Crystal & Symmetry & Case & Theory & Remark & ΔE_sub [eV] \\
\hline
MgZr2In5 & Pbam & Cd substituting for In (site 2 of 3), 1 in 20 & HSE06 hybrid DFT & doubtful: it includes the strain energy of another functional's geometry & -0.2 \\
La3Co7Ga2 & C2/m, No. 12 & silicon-on-gallium substitution (Si_Ga), 1 in every 6 substituted & DFT (PBEsol) & - & -0.9 \\
ZnSnSb2 & I-42d & Na substituting for Zn, 1 in 8 & r2SCAN meta-GGA & - & 0.8 \\
Cu2SnTe3 & Imm2 & Pb substituting for Cu, 1 in 10 & HSE06 hybrid DFT & doubtful: it includes the strain energy of another functional's geometry & 1.1 \\
ordered CuIn0.5Al0.5SSe & P1, No. 1 & titanium-on-indium substitution (Ti_In), 1 in every 4 substituted & WC & doubtful: it includes the strain energy of another functional's geometry & -0.8 \\
Pb7S5Se2 & C2/m, No. 12 & bismuth-on-lead substitution (Bi_Pb) (site 1 of 4), 1 in every 21 substituted & r2SCAN meta-GGA & - & 1.3 \\
Na2PSe3 & Cmce & S substituting for P, 1 in 4 & SevenNet-0 (machine-learned potential) & - & 1.4 \\
In2Ga3AlAs6 & P-4m2 & Hg substituting for Ga (site 2 of 2), 1 in 6 & DFT (PBEsol) & - & 1.3 \\